Simulation summary

Within DFT-PBEsol, hexagonal niobium tantalum nitride Nb4TaN5 (space group P-6m2) (uniaxial strain ∥ [0001]: -1%) is found to have a lattice parameter along the a axis of 2.938 angstrom, a c lattice constant of 14.16 angstrom, a density of 9.773 g/cc, a mean NN distance of 2.207 angstrom, a shortest N–neighbor distance in the first coordination shell of 2.207 angstrom and a largest N–ligand distance in the first coordination shell of 2.215 angstrom.
Within DFT-PBEsol, orthorhombic Ge3Si5 (space group Amm2) (biaxially strained by +1% in the (100) plane) is found to have a lattice parameter along the a axis of 3.885 angstrom, a cell parameter along the b axis of 7.875 angstrom, a c lattice constant of 11.12 angstrom, a density of 3.496 g/cc, a mean NN distance of 2.383 angstrom and a shortest Ge–neighbor distance in the first coordination shell of 2.395 angstrom.
Within PBE+D3(BJ), trigonal WMoS2Se2 (space group P3m1) (biaxially strained by +1.2% in the (0001) plane) is found to have a lattice parameter along the a axis of 3.252 angstrom, a c lattice constant of 12.39 angstrom, a density of 7.339 g/cc, a mean NN distance of 2.456 angstrom, a shortest S–neighbor distance in the first coordination shell of 2.415 angstrom and a largest S–ligand distance in the first coordination shell of 2.421 angstrom.
tetragonal Zr-Ti-Cu compound ZrTiCu2 (space group P4mm) (biaxially strained by +0.5% in the (001) plane) was studied in DFT-PBEsol, where its lattice parameter along the a axis equals 4.411 angstrom, its c lattice constant equals 9.524 angstrom, its density equals 7.155 g/cc, its mean NN distance equals 2.667 angstrom, its shortest Cu–neighbor distance in the first coordination shell equals 2.586 angstrom and its largest Cu–ligand distance in the first coordination shell equals 3.203 angstrom.